First-principles data

monoclinic S5Sn6 (C2/m, no. 12) (uniaxially strained by +1.6% along [001], zero transverse strain) was studied in r²SCAN, where its N(E) within ~0.4 eV of EF equals 0.270 states/eV per atom, its energy relative to the unstrained structure equals 1.177 meV/atom and its axial stress under uniaxial loading (tensile positive) equals 0.952 GPa.
CuPd3Au2Sn8 (Pm) was studied in r²SCAN, where its N(E) within ~0.4 eV of EF equals 0.340 states/eV per atom.
Within r2SCAN+rVV10, monoclinic GeMnSe4 (C2/m, no. 12) (spin-paired calculation) is found to have a N(E) within ~0.4 eV of EF of 0.917 states/eV per atom and a total energy relative to the ferromagnetically initialized calculation of 1693 meV per Mn atom.
Within GGA-PBEsol, orthorhombic Ge3Ni2Sc2 (Cmcm, no. 63) ((001) plane strained biaxially by -1%) is found to have a N(E) within ~0.4 eV of EF of 0.454 states/eV per atom, an energy relative to the unstrained structure of 2.380 meV/atom and an average in-plane stress (tensile positive) of -2.472 GPa.
Within r²SCAN, MnPd7 (R-3m) is found to have a N(E) within ~0.4 eV of EF of 1.121 states/eV per atom, a spin polarization near EF of -12.35 % and a largest local spin magnetic moment μ_spin of 4.381 μ_B.
Within r²SCAN, Pt9LiAg2 (P-3m1) is found to have a N(E) within ~0.4 eV of EF of 0.733 states/eV per atom.
Within HSE, hexagonal AuHgSc (P6_3/mmc, no. 194) is found to have a N(E) within ~0.4 eV of EF of 0.426 states/eV per atom and an energy difference ΔE with respect to the P-62m phase of -21.71 meV/atom.
Within r²SCAN, orthorhombic CoNi3Si4 (Pmc2_1, no. 26) ((001) plane strained biaxially by -3%) is found to have a N(E) within ~0.4 eV of EF of 0.263 states/eV per atom, an energy relative to the unstrained structure of 19.06 meV/atom and an average in-plane stress (tensile positive) of -9.216 GPa.
Within GGA-PBEsol, hexagonal C2GeSc3 (P6_3/mmc, no. 194) ((11-20) plane strained biaxially by -2.25%) is found to have a N(E) within ~0.4 eV of EF of 0.599 states/eV per atom, an energy relative to the unstrained structure of 7.204 meV/atom and an average in-plane stress (tensile positive) of -3.839 GPa.
ZrTi3Se8 (R-3m) was studied in N12, where its N(E) within ~0.4 eV of EF equals 0.321 states/eV per atom.
monoclinic CdMg6Rh4Si4Zn (Cm, no. 8) was studied in r²SCAN, where its N(E) within ~0.4 eV of EF equals 0.223 states/eV per atom.
monoclinic S4Se6Ti5 (C2/m, no. 12) was studied in DFT-LDA, where its N(E) within ~0.4 eV of EF equals 0.339 states/eV per atom.
rhombohedral GaNiO6Si2 (R3, no. 146) (ordered R3 structure with 46% unlike-atom pairs) was studied in vdW-DF2, where its N(E) within ~0.4 eV of EF equals 0.311 states/eV per atom, its spin polarization near EF equals -75.71 % and its largest local spin magnetic moment μ_spin equals 1.218 μ_B.
MoCu3S4 (P-42m) was studied in r²SCAN, where its N(E) within ~0.4 eV of EF equals 0.395 states/eV per atom and its energy relative to the P-43m ordering equals 57.03 meV/atom.
orthorhombic Al6NiPd5 (Immm, no. 71) was studied in r²SCAN, where its N(E) within ~0.4 eV of EF equals 0.322 states/eV per atom.
Within HSE, triclinic Cd2HgSn2Te5 (P1, no. 1) is found to have a N(E) within ~0.4 eV of EF of 0.220 states/eV per atom.
Yb6TaO12 (R-3) was studied in r²SCAN, where its N(E) within ~0.4 eV of EF equals 0.485 states/eV per atom.